Simulation summary

At the HSEsol level, the (11-20) surface of Pt4Cu3Al3 (P3m1) (8.3 Å film) shows a work function Φ of 4.65 eV. According to r²SCAN, the (100) facet of YNiP2 (No. 119) (7.5 Å thick) has a work function Φ of 3.87 eV.